HSE run on SrMgSn in Pnma, #62 (remark: doubtful: it includes the strain energy of another functional's geometry) finished: ΔHf = -0.63 eV per atom
r²SCAN run on PdAg3 in P6_3/mmc, #194 finished: ΔHf = -0.07 eV per atom